Crystal, Theory, Result
Ir(CH3NC(CH3)NCH2)(CO)2/Ir(111) adsorption system, rev-vdW-DF2, length of the Ir–N bond in the adsorbed state 2.40 Å; max. C-O bond length (adsorbate) 1.19 Å
Ir(CH3NC(CH2)NCH3) adsorbed on Si-terminated IrSi(011) (axes b < a < c), rev-vdW-DF2, length of the Ir–N bond in the adsorbed state 2.11 Å